With DD-PBE0 on HSE06 geometries, we obtain for Ta at the Hf position neighboring Zr at the Hf position (Ta_Hf–Zr_Hf) in m-HfO₂ (charge -1, spin 1, about C1 symmetry, nucleus: Hf with 7 O at 2.06 to 2.24 Å, 4.04 Å from the atom with the most spin) (remark: hardly checked against measurements for such a metal; the isotropic part lacks core polarization) a ¹⁷⁷Hf isotropic hyperfine parameter a_iso of 4.49 MHz and a ¹⁷⁷Hf anisotropic hyperfine parameter b (A∥ = a + 2b) of 0.36 MHz.